First-principles data

Crystal	Symmetry	Case	Functional	Remark	Q at fixed vacancy concentration [eV]
cubic OsAl	#221	vacancy-assisted rhodium migration, substitutional on the Os site, paired with V_Os	r²SCAN	this method missed its lab check	2.84
cubic RhAl	#221	vacancy-assisted gold migration, substitutional on the Rh site, paired with V_Rh	r²SCAN	this method missed its lab check; an upper bound	3.24
NbN	P-6m2	Fe migration by the vacancy mechanism, on Nb's site, paired with a vacancy of Nb	optB86b-vdW on r²SCAN geometries	the same calculation in r2SCAN missed its lab check	2.34
trigonal Ni2Al3	#164	vacancy-assisted beryllium migration, substitutional on the Ni site, paired with V_Ni	r²SCAN	this method missed its lab check; the whole cell distorts, so it may depend on the cell's size; an upper bound	2.67
WSi2	I4/mmm	Zr migration by the vacancy mechanism, on W's site, paired with a vacancy of W	optB86b-vdW on r²SCAN geometries	the same calculation in r2SCAN missed its lab check; may not be converged with the cell's size; an upper bound	6.45
tetragonal IrO2	#136	vacancy-assisted scandium migration, substitutional on the Ir site, paired with V_Ir	r²SCAN	this method missed its lab check	4.81
cubic Ni3Si	#221	vacancy-assisted palladium migration, substitutional on the Ni site, paired with V_Ni	RPBE on r²SCAN geometries	the same calculation in r2SCAN missed its lab check; an upper bound	0.87
MoSi2	I4/mmm	Pd migration by the vacancy mechanism, on Si's site, paired with a vacancy of Si	optB86b-vdW on r²SCAN geometries	the same calculation in r2SCAN missed its lab check; may not be converged with the cell's size; an upper bound	0.77
cubic ZrC	#225	vacancy-assisted cobalt migration, substitutional on the C site, paired with V_C	optB86b-vdW on r²SCAN geometries	the same calculation in r2SCAN missed its lab check	1.72
cubic IrAl	#221	vacancy-assisted zinc migration, substitutional on the Al site, paired with V_Al	RPBE on r²SCAN geometries	the same calculation in r2SCAN missed its lab check; an upper bound	2.24
cubic Mo3Si	#223	vacancy-assisted zinc migration, substitutional on the Mo site, paired with V_Mo	r²SCAN	this method missed its lab check; an upper bound	1.87
HfN	Fm-3m	Ir migration by the vacancy mechanism, on N's site, paired with a vacancy of N	r²SCAN	this method missed its lab check	3.21
orthorhombic Ni2Si	#62	vacancy-assisted indium migration, Ni-substitutional, in a pair with V_Ni, axes chosen so that c > a > b	r²SCAN	this method missed its lab check	1.03
cubic RuAl	#221	vacancy-assisted zirconium migration, begun from Zr on an Ru site and an Ru vacancy, lowest pair configuration with Zr relocated to an Al site	RPBE on r²SCAN geometries	the same calculation in r2SCAN missed its lab check; an upper bound	2.00
tetragonal Ru2Al3	#139	vacancy-assisted magnesium migration, substitutional on the Ru site, paired with V_Ru	RPBE on r²SCAN geometries	the same calculation in r2SCAN missed its lab check; an upper bound	2.60
Mo3Al	Pm-3n	Ti migration by the vacancy mechanism, on Mo's site, paired with a vacancy of Mo	optB86b-vdW on r²SCAN geometries	the same calculation in r2SCAN missed its lab check; an upper bound	3.27
RhSi	Pnma	Ir migration by the vacancy mechanism, on Rh's site, paired with a vacancy of Rh, axes b < a < c	RPBE on r²SCAN geometries	the same calculation in r2SCAN missed its lab check	2.62
hexagonal HfB2	#191	vacancy-assisted tantalum migration, substitutional on the Hf site, paired with V_Hf	PBEsol on r²SCAN geometries	the same calculation in r2SCAN missed its lab check; may not be converged with the cell's size	7.12
orthorhombic ZrSi2	#63	vacancy-assisted gold migration, Si-site substitution with a V_Si partner, c < a < b setting	optB86b-vdW on r²SCAN geometries	the same calculation in r2SCAN missed its lab check	1.46
hexagonal TaSi2	#180	vacancy-assisted scandium migration, substitutional on the Ta site, paired with V_Ta	r²SCAN	this method missed its lab check; an upper bound	5.72
TaN	P-62m	K migration by the vacancy mechanism, on Ta's site, paired with a vacancy of Ta	r²SCAN	this method missed its lab check; may not be converged with the cell's size	4.21